{"compound": "zinc-blende GaAs", "space_group": "F-43m", "system": "B on Ga's site next to a vacancy of Ga, charge -2, spin 1/2, about Cs symmetry, nucleus: Ga with 4 As at 2.45 to 2.49 Å, 6.1 Å from the atom with the most spin, mean of 2 alike", "method": "HSE06", "remark": "the isotropic part lacks core polarization", "smallest-magnitude principal value of the ⁶⁹Ga hyperfine tensor [MHz]": 39.7, "⁶⁹Ga principal hyperfine coupling constant (second largest in magnitude) [MHz]": 40.2, "largest-magnitude principal value of the ⁶⁹Ga hyperfine tensor [MHz]": 56.2}
{"compound": "hexagonal GaN", "system": "Sc(Ga)-Ca(Ga) pair, charge +1, spin 1, about Cs symmetry, nucleus: Ga with 4 N at 1.93 to 1.96 Å, 1.96 Å from the atom with the most spin, mean of 2 alike", "method": "HSE06", "remark": "the isotropic part lacks core polarization", "smallest-magnitude principal value of the ⁶⁹Ga hyperfine tensor [MHz]": -48.2, "⁶⁹Ga principal hyperfine coupling constant (second largest in magnitude) [MHz]": -50.4, "largest-magnitude principal value of the ⁶⁹Ga hyperfine tensor [MHz]": -51.6}